r2SCAN+rVV10 run on a-SiO2 (1.4 free OH nm⁻²), etch step (*O)3Si(OH) + HF(g) + NH3(g) → (*O)2SiF(OH) + *OH + NH3(g) (HF breaking the Si-O back bond, with NH3 as the proton's relay), at the Si that starts bonded to O at 1.62, O at 1.63, O at 1.65 and O at 1.66 Å, whose 1.66 Å bond breaks, 1.45 nm² cell (remark: one patch of a glass that a learned potential made; one site of one small amorphous model; the saddle covers only a later part of the step; the saddle may be that of another motion; the surface is metastable, as it has a lower form; charges from the smooth valence density) finished: Bader charge of the reacting Si atom at the transition state = 3.25 e, Bader charge of the reacting O atom at the transition state = -1.60 e, Bader charge of the reacting F atom at the transition state = -0.87 e, Bader charge of the reacting N atom at the transition state = -1.33 e